Simulation summary

Q: What does rev-vdW-DF2 give for an antiparallel bilayer of MgCl2 on PtSe2 in AbC AcB stacking (sites lettered from the bottom, anions in capitals, strained to a common lattice) (remark: not checked against measurements)?
A: The valence band maximum relative to the vacuum above is -5.598 eV and the conduction band minimum relative to the vacuum above is -4.314 eV.